Computed values

[r²SCAN] RbNi2S2 (I4/mmm) (remark: the magnetic order is undecided): largest site-resolved magnetic moment = 1.14 μ_B, magnetisation μ_0M = 0.36 T, abs((N_↑ − N_↓)/(N_↑ + N_↓)) at E_F = 48 %, magnetic energy difference ΔE = E_other − E_FM (lowest-energy other order) = 1 meV per magnetic atom
[r²SCAN+rVV10] GeS2 (C2/c): magnetic moment = 0.00 μB per atom
[LDA] MgAg (Pm-3m): bulk modulus K = 83 GPa; vs experiment: bulk modulus = 66 GPa
[HSE06 with spin-orbit coupling where it matters, at 300 K] CdP4 (P2_1/c): density of states effective mass of holes calculated with the HSE06 hybrid functional = 0.30 mₑ
[r²SCAN+U] K2MoF5 (P212121): bulk modulus K = 32 GPa
[r²SCAN] KSmO2 (R-3m) (remark: 4f levels left out): computed E_gap = 4.26 eV
[r²SCAN] Ti16Ga8Ge16Si8B (Pmm2), non-spin-polarized: average volume per atom = 15.4 Å^3/atom
[r²SCAN+rVV10] ScNiZn (Cmcm): average volume per atom = 15.1 Å^3/atom
[r²SCAN] Ag16MgCd7Si8S32(100) slab (Cm): γ_surf = 0.23 J/m^2
[r²SCAN+rVV10] 2H-WS2 (P6_3/mmc): shear modulus of elasticity = 43 GPa, tensile modulus = 105 GPa; vs experiment: WS2 (P63/mmc): Young's modulus = 302.4 GPa (monolayer)
[PBEsol] AgNb2Te4 (C2/m): surface energy of the most stable facet and termination = 0.21 J/m^2, work function Φ for the most stable facet and termination = 5.02 eV
[r²SCAN+rVV10] orthorhombic CaHfO3: shear modulus of elasticity = 102 GPa, tensile modulus = 256 GPa